DFT results

Crystal; Space group; Case; Functional; Result; measured
Y7SbI24; R3, No. 146; -; r²SCAN+rVV10; formation energy -1.47 eV atom⁻¹; -
Ba3IrO6; P21/c; -; r²SCAN+rVV10; "shear elastic modulus 39 GPa; elastic modulus (E) 104 GPa"; -
Y6O6(CN2)2Te; P-3m1, No. 164; -; DD-RSH-CAM with spin-orbit coupling; calculated Eg^dir − Eg (DD-RSH-CAM) 0.00 eV; -
Pd7Te3; C2/m; -; DFT (r2SCAN); average volume per atom 17.9 Å3/atom; -
BaBiMn3AlO7; P31c; -; r²SCAN+U; magnetic moment per atom 0.00 Bohr magnetons per atom; -
Pa2N3Te; P4/nmm, No. 129; -; DFT (r2SCAN); formation energy -1.71 eV atom⁻¹; -
CaCu2O4(211); I41/a, No. 88; -; r²SCAN+U+rVV10; work function φ 5.72 eV; -
BaAcSiO3N; Pnma, No. 62; -; DFT (r2SCAN); shear elastic modulus 43 GPa; -
CsPd2P4(101); I4/mmm, No. 139; -; DFT (r2SCAN); work function φ 2.85 eV; -
RbCdAs; P4/nmm, No. 129; -; DFT (r2SCAN); "ρ 5.10 g/cm^3; E_compound − E_competing phases -82 meV atom⁻¹; cohesive energy of the solid 2.10 eV atom⁻¹"; -
Na3Ni2O6; C2/m; -; DFT (r2SCAN); average volume per atom 10.1 Å3/atom; -
SrCu2Te2; Pnma; -; DFT (r2SCAN); average volume per atom 24.6 Å3/atom; -
Ir6ZnAl5; P4/mmm, No. 123; -; DFT (r2SCAN); "ρ 13.97 g/cm^3; E_compound − E_competing phases 9 meV atom⁻¹; cohesive energy of the solid 6.12 eV atom⁻¹; density of states at the Fermi level 0.11 per eV per atom"; -
RbSr6InNb16O32; Pm, No. 6; -; DFT (r2SCAN); "ρ 5.81 g/cm^3; E_compound − E_competing phases 31 meV atom⁻¹; cohesive energy of the solid 6.48 eV atom⁻¹; density of states at the Fermi level 0.08 per eV per atom"; -
fluorite-type MgF2; -; -; r²SCAN+rVV10; "ρ 3.54 g/cm^3; E_compound − E_competing phases 154 meV atom⁻¹; cohesive energy of the solid 4.92 eV atom⁻¹"; "MgF2 (P42/mnm): cohesive energy 5.088 eV per atom; MgF2 (sellaite, P42/mnm): density 3.18 g/cm³"
SiC; P63mc, No. 186; -; DFT (r2SCAN); bulk modulus K 221 GPa; SiC (phase not stated): bulk modulus 214 GPa (ceramic, armour-grade tile, density 3.152 g/cm3, ultrasonic)
Hf5Ge3Si2O20; I-4; -; DFT (r2SCAN); "shear elastic modulus 107 GPa; elastic modulus (E) 281 GPa"; -
Cs2AgTaTe4; Fddd, No. 70; -; r²SCAN+rVV10; magnetic moment per atom 0.00 Bohr magnetons per atom; -
Ta2V3S8; C2/m, No. 12; -; hybrid DFT (HSE06); calculated band gap Eg 0.56 eV; -
Ta3Pd5; Im-3m; -; a learned potential, on a structure that the potential relaxed and DFT didn't; "mean atomic volume of the structure optimised with a machine-learned potential and not with DFT 15.60 Å3/atom; energy of formation ΔEf from a machine-learned interatomic potential at the geometry optimized with that potential rather than DFT -0.357 eV atom⁻¹; MLIP energy above competing phases (MLIP-relaxed structure, no DFT relaxation) 116 meV atom⁻¹"; -
Zr2O3Te; P21/c, No. 14; -; r²SCAN+rVV10; formation energy -3.09 eV atom⁻¹; -
Ti3AlGeSi4(011); Cmc21, No. 36; -; DFT (r2SCAN); specific surface energy 1.70 J m⁻²; -
CsZr2(AsO4)3; R-3c, No. 167; -; r²SCAN+rVV10; average volume per atom 16.3 Å3/atom; -
BaCu6Si2; Cmcm, No. 63; -; DFT (r2SCAN); "ρ 6.58 g/cm^3; cohesive energy of the solid 3.99 eV atom⁻¹; density of states at the Fermi level 0.292 per eV per atom"; -
LiCdTeCl; I212121, No. 24; -; r²SCAN+rVV10; bulk modulus K 24 GPa; -
CaGa2Te4; Cccm, No. 66; -; r²SCAN+rVV10; magnetic moment per atom 0.00 Bohr magnetons per atom; -
Na2Sr4Be5Si5; R3m, No. 160; -; r²SCAN+rVV10; "ρ 2.87 g/cm^3; E_compound − E_competing phases 99 meV atom⁻¹; cohesive energy of the solid 3.58 eV atom⁻¹; density of states at the Fermi level 0.19 per eV per atom"; -
NbMoAs2S4; P21/c; -; DFT (r2SCAN); magnetic moment per atom 0.00 Bohr magnetons per atom; -
double perovskite Ca2CoTaO6(010); -; treated as non-magnetic; DFT (r2SCAN); specific surface energy 1.67 J m⁻²; -
Rb2TlPt3Ir3B7N7Te12; P3, No. 143; -; r²SCAN+rVV10; formation energy -0.80 eV atom⁻¹; -
Pb18Ti5TeO36; Cm; -; r²SCAN+rVV10; average volume per atom 15.8 Å3/atom; -
calcite-type InBO3; R-3c; -; r²SCAN+rVV10; magnetic moment per atom 0.00 Bohr magnetons per atom; -